1. bare Mo(110) versus amorphous Si3N4 with 4.3 NH2 and 4.3 NH per nm², initial uptake of tricarbonyl(cycloheptatriene)molybdenum after the inhibitor 3-hexyne (100 Pa; a layer with a one-molecule gap in each cell wherever it stays), p_precursor = 10 Pa: transition-state theory on rev-vdW-DF2//r2SCAN+rVV10 (no better than guessing on published processes) (remark: this method missed its lab check on sticking probabilities; first steps on ideal surfaces, not a film's selectivity; one patch of a glass that a learned potential made; the slab has a lower form; this approach missed its lab check on selectivity; uptake on Mo(110) is rough) log10 uptake rate on Mo(110) minus log10 uptake rate on Si3N4 at 150 °C 15.4, log10 uptake rate on Mo(110) minus log10 uptake rate on Si3N4 at 250 °C 13.5, log10 uptake rate on Mo(110) minus log10 uptake rate on Si3N4 at 350 °C 12.0